First-principles data

compound, space group, case, functional, average DOS within approximately ±0.2 eV of the Fermi level [states/eV per atom]
GeTa4C4Sn, P3m1, -, AM05, 0.293
Co3NiSi4, R3, constrained to the Co3PtSi4 lattice, DFT-PBEsol, 0.419